Computed values

Zn on W's site in amorphous W50Si20N30, mean over sites by PBEsol on r²SCAN geometries (remark: not checked against measurements; a learned potential made the glass; the glass settled further at some sites) -> substitution energy (against bulk Zn and bulk W) 1.15 eV
amorphous phase of In-Ga-Zn-O with 2:3:1 cation stoichiometry, 12 O atoms (those within 4 Å of the defect) at an O vacancy (charge 0; the missing O was bonded to 2 In and 2 Ga; nearest metals Ga at 1.6 Å, In at 1.8 Å, In at 2.5 Å, Ga at 2.8 Å and Zn at 2.9 Å) by DFT-r2SCAN (remark: not checked against measurements; a learned potential made the glass) -> mean initial-state O 1s binding-energy shift (relative to the same atoms without the defect) 0.28 eV
RhAl (space group Pm-3m), In migration by the vacancy mechanism, on Rh's site, paired with a vacancy of Rh, rich limits set by the pure elements or spontaneous vacancies, ignoring other compounds by DFT-r2SCAN (remark: this method missed its lab check; may not be converged with the cell's size; an upper bound; diffusion in real samples may be far faster) -> activation energy of diffusion with equilibrium vacancies (Rh-rich) 5.00 eV, activation energy of diffusion with equilibrium vacancies (Al-rich) 3.22 eV
interstitial O near SiO2 on Si-strained Si0.75Ge0.25(001), 1.2 Å into the Si0.75Ge0.25 from interface 2, bonded to 2 Si at charge 0 by DFT-r2SCAN (remark: one site in one model; shallow levels aren't counted) -> stable charge across the gap of Si0.75Ge0.25 0.00 e
(0001)-oriented wurtzite Al0.67Sc0.33N between shorted (111)-oriented aluminum electrodes, 8 cation planes thick, ordered alloy with zigzag chains of the rarer cation, fcc Al strained to fit the film, abrupt single-domain model, polarized from bottom to top, with one N vacancy in the layer of cation plane 5 from the bottom, one per 55 Å², neutral cell, planes counted from the interface that the polarization points away from by r²SCAN+rVV10 (remark: not checked against measurements; an electrode reconstructed) -> mean cation Bader charge in cation plane 1 2.22 e, mean cation Bader charge in cation plane 2 2.23 e, mean cation Bader charge in cation plane 3 2.23 e, mean cation Bader charge in cation plane 4 2.13 e, mean cation Bader charge in cation plane 5 2.06 e, mean cation Bader charge in cation plane 6 2.22 e
the reaction Ti(N(CH3)2)3(Cp)* → Ti(N(CH3)2)3* + (Cp)* on Si/Ti-terminated C54-TiSi2(131) (axes a < b < c) by harmonic transition-state theory on r²SCAN+rVV10//rev-vdW-DF2 (remark: the same calculation in rev-vdW-DF2 missed its lab check on barriers; an adsorbate's ring lies on the surface, and has nearly left its metal) -> log10 of the forward rate constant in s⁻¹ (200 °C) 10.5, log10 of the forward rate constant in s⁻¹ (300 °C) 10.8, log10 of the forward rate constant in s⁻¹ (400 °C) 11.0
HfZrO4 (space group Pc), substitutional F impurity at the O site paired with a substitutional C impurity at the O site, polar orthorhombic phase, Hf and Zr in alternate (001) planes, charge 0, spin 1/2, on the O site with 1 Hf and 2 Zr at a mean 2.11 Å and the O site with 2 Hf and 2 Zr at a mean 2.19 Å, about C1 symmetry, nucleus: C with 2 Hf at 2.15 to 2.26 Å and 2 Zr at 2.20 to 2.22 Å, part of the defect and with the most spin by DD-PBE0 on HSE06 geometries (remark: this charge is never the stable one) -> isotropic ¹³C hyperfine coupling a 27.9 MHz, axial ¹³C hyperfine coupling b (A∥ = a + 2b) 57.7 MHz, net spin on the atom (in its Voronoi cell) 0.670 electrons
Al(CH3)ClF* → Al(CH3)Cl* + F* on Al/Ru-terminated RuAl(110) by optB88-vdW//rev-vdW-DF2 (remark: the same calculation in rev-vdW-DF2 missed its lab check; no saddle was found on the path; the top lies below the separated reactants or products) -> energy of the proposed path's top above the adsorbed reactant 0.56 eV, energy of the proposed path's top relative to the gas-phase reactant -1.40 eV
P substituting for Ru in amorphous Ru72B28, average over sites by DFT-r2SCAN (remark: not checked against measurements; a learned potential made the glass) -> substitution energy (against bulk P and bulk Ru) -0.41 eV
Cu (space group Fm-3m), free-standing 1.14 nm thick (110) film, 9 atomic layers, with 5.5 O atoms/nm² adsorbed in an ordered layer on the top face, 300 K, current along [1-10] by RPBE on rescaled r²SCAN geometries (remark: not checked against measurements) -> ballistic conductance per width 9.69 G₀/nm, ballistic conductance per cross-sectional area 0.643 ×10¹⁵ S/m², ratio to the bulk's ballistic conductance per area 0.575, ratio to the bulk's conductivity (at the same constant relaxation time) 0.387, ratio to the clean film's ballistic conductance (along the same crystal direction) 0.562
amorphous phase of In-Ga-Zn-O with 1:2:1 cation stoichiometry, O atom (bonded to 2 In, 1 Ga and 1 Zn at 1.92 to 2.27 Å), no defects, quench #5 by r²SCAN with semicore states (remark: such values missed their lab check; a learned potential made the glass) -> quadrupole coupling C_Q of ¹⁷O -2.68 MHz
Si0.5Ge0.5(100) with dimer Si sites terminated by OH and dimer Ge sites by H, in a side-to-side alternating pattern along the row, reaction O-H* + InMe3 → O-InMe2* + CH4 (first ligand exchange), surface supercell of 1.22 nm² by r²SCAN+rVV10 (remark: one random arrangement of the alloy) -> H-C distance at the transition state (a bond that the reaction forms) 1.47 Å, In-O distance at the transition state (a bond that the reaction forms) 2.24 Å, O-H distance at the transition state (a bond that the reaction breaks) 1.18 Å, In-C distance at the transition state (a bond that the reaction breaks) 2.44 Å, lower bound on the transition state's imaginary frequency 1122 cm-1
bare GaAs(110), band of the umbrella of CH3 bonded to Si (3 modes per cell) at the reacting site after the step SiMe3(NMe2) → SiMe3* + NMe2*, 1.4 nm² cell by DFT-PBEsol (remark: the product may have lower forms) -> harmonic wavenumber (intensity-weighted mean) 1182 cm-1
beta-Ga2O3, substitutional Ca impurity at the Ga site paired with a substitutional Be impurity at the Ga site, charge-state-specific ground-state geometry by DFT-HSE06 (remark: the pair may not be bound; not checked against measurements) -> lowest principal value of the elastic dipole (positive if it expands the crystal) (charge -2, Fermi level at the valence band top) 4.6 eV, middle principal value of the elastic dipole (positive if it expands the crystal) (charge -2, Fermi level at the valence band top) 7.2 eV, highest principal value of the elastic dipole (positive if it expands the crystal) (charge -2, Fermi level at the valence band top) 7.9 eV
rutile (TiO2), substitutional Cu impurity at the Ti site, total spin moment of 2 μB in the -1 charge state and 1 μB in the -2 charge state by HSE06 + one-dimensional multiphonon theory (remark: depends on the cell's size; from an extrapolated curve; such values missed their lab check badly, and real capture can be far faster) -> direct multiphonon capture cross-section at 300 K (electron capture at charge -1) 4.1e-24 cm², direct multiphonon capture cross-section at 450 K (electron capture at charge -1) 2.5e-23 cm², direct multiphonon capture coefficient at 300 K (electron capture at charge -1) 5.1e-17 cm³/s, activation energy of the capture cross-section near 300 K (electron capture at charge -1) 0.09 eV
polar o-phase (Pca21) HfO2 (111) film with 6 layers of metal ions and vacuum on both sides, polar axis c, with 1 × (OH⁻ added on the positive face and H⁺ added on the negative face), doped with 1 La for Hf and 1 interstitial H per 45 Å² cell, dopants in the outermost cation layer at the polarization's positive face by PBEsol on r²SCAN+rVV10 geometries (remark: not checked against measurements; includes a lasting rearrangement of the host) -> solution energy (taking up hexagonal La2O3 and H2O and giving off monoclinic HfO2) -2.157 eV per La